According to GGA-PBE, ScAlP2 [P3m1] has a B_0 of 69 GPa.